Calculated properties

crystal; space group; case; theory; result
LaCm3O6; No. 12; -; r²SCAN; "largest atomic moment 6.33 μB; magnetisation 0.00 T; lead of parallel spins over the best other order -22 meV per magnetic atom"
Mg3Pd4Pt2Cu3; P-4m2; no spin; r²SCAN; bulk modulus 147 GPa
Ti6O2S; No. 194; without spin polarization; PBE; volume 14 Å³/atom
Rh5Ga2As; No. 55; -; r²SCAN; net moment 0.0 μB/atom
Ba2PrTaO6; No. 12; -; r²SCAN; energy of formation -3.4 eV/atom
RbMnSb; P4/nmm; -; r²SCAN+rVV10; "shear modulus 14 GPa; Young's modulus 36 GPa"
SrTc2N4; Cmm2; -; r²SCAN; "density 6.41 g/cm³; energy above competing phases -148 meV/atom; cohesive energy 5.37 eV/atom"
BaHgGeSe4; I-4; -; PBE; net moment 0.0 μB/atom